Computed values

With RPBE on r2SCAN+rVV10 geometries, we obtain for a short-circuited TaN(111)/ZrO₂(100)/TaN(111) heterostructure with Ta-terminated TaN and with ZrO₂ in the tetragonal P42/nmc phase (8 cation planes thick, polar-phase lattice imposed, pseudocubic Miller indices, fourfold axis in the interface plane along the polar phase's long axis, rock-salt TaN strained to the film, atomically sharp single-domain model) (remark: not checked against measurements; an electrode reconstructed; an electrode reconstructed in the reference capacitor) an energy difference ΔE with respect to the equivalent polar-film capacitor of 23 meV per formula unit.
Calculations on a shorted capacitor of monoclinic (P21/c) ZrO2 (001) between RuAl(110) electrodes (8 cation planes thick, clamped to the polar phase's lattice, twofold axis a along the polar phase's long axis, CsCl-type RuAl strained to fit the film, abrupt single-domain model) with PBEsol with a finer k-mesh on r2SCAN+rVV10 geometries (remark: not checked against measurements) yield an energy difference ΔE with respect to the equivalent polar-film capacitor of -45 meV per formula unit.